Calculated properties

Q: What does HSE06 hybrid DFT give for orthorhombic La1 Pr1 S3 (space group #62) (remark: 4f levels left out)?
A: The calculated bandgap is 1.7 eV.

Task: estimate the HSE06 hybrid DFT result for monoclinic Ag1 Bi2 K1 O4 (space group #5).
Answer: calculated bandgap 2.1 eV

Q: What does G0W0 with spin-orbit coupling give for CaSbF5 (space group Cmcm)?
A: The calculated bandgap is 8.1 eV.

Q: What does DD-r2SCANH with spin-orbit coupling give for CaTiGeO5 (space group C2/c)?
A: The calculated bandgap is 5.4 eV.

Q: What does G0W0 with spin-orbit coupling give for orthorhombic Ge1 O1 Sr3 (space group #62)?
A: The calculated bandgap is 1.0 eV.

Q: What does HSE06 hybrid DFT give for KSi2N3 (space group Cmc21)?
A: The calculated bandgap is 5.1 eV.

Q: What does HSE06 hybrid DFT give for monoclinic Ba2 Cu2 Se5 Zr1 (space group #12)?
A: The calculated bandgap is 0.7 eV.

Q: What does HSE06 hybrid DFT give for monoclinic As2 O9 Zn4 (space group #14)?
A: The calculated bandgap is 3.8 eV.